DFT results

## dissociation of adsorbed SiClCH3 into adsorbed SiCH3 and Cl on Ru(0001)
r2SCAN+rVV10//rev-vdW-DF2 results
remark: not checked against measurements
reaction energy (each species adsorbed separately): -0.85 eV

## surface reaction CH3C(O)2CHC(CH)O* + O* ⟶ CH3C(O)2CHC(C)O* + OH* on the Mo(110) slab
rev-vdW-DF2 results
remark: not checked against measurements
reaction energy (each species adsorbed separately): 0.80 eV

## model SiOCH: methylated a-SiO2, 2.8 Si-CH3 nm⁻², 1.4 OH nm⁻², reaction O-[C4H12NSi]* + Ru(EtCp)(dmpd) → O-Ru(EtCp)* + [C4H12NSi]dmpd (Ru(EtCp)(dmpd) = (2,4-dimethylpentadienyl)(ethylcyclopentadienyl)ruthenium) at a full inhibitor layer of bis(dimethylamino)dimethylsilane (bound by SiMe2(NMe2)2 + H* → SiC4H12N* + C2H7N; 0.7 per nm²), simulation cell cross-section 1.45 nm²
r2SCAN+rVV10 results
remark: not checked against measurements; one patch of a glass that a learned potential made; the slab may have a lower form
reaction energy (from the separated reactants to the adsorbed products): 0.88 eV
reaction energy (from the separated reactants to the separated products): 2.95 eV

## dissociation of adsorbed CH3C(CH3)OH into adsorbed CH3C(CH2)OH and H on Rh(111)
r2SCAN+rVV10//rev-vdW-DF2 results
remark: not checked against measurements; the slab's lower magnetic state isn't used
reaction energy (each species adsorbed separately): -0.30 eV

## β-Si3N4(0001) with 6.0 NH2 and 6.0 NH per nm², reaction N-H* + N-SiCl3* → (N)2SiCl2* + HCl (later ligand exchange; following N-H* + SiCl4 → N-SiCl3* + HCl; the grafted Si is bonded to one NH of the surface), 1.50 nm² cell
ωB97M-V//r2SCAN+rVV10 results
remark: not checked against measurements
reaction energy (to the separated products): 1.10 eV
reaction energy (to the adsorbed products, before desorption): 0.34 eV
desorption energy of the gaseous product: 0.75 eV